According to WC, Sn2SeSO10 (space group C2) has an excess enthalpy over a mechanical mixture of C2/c SnSO5 and C2/c SnSeO5 of 4.328 meV per atom.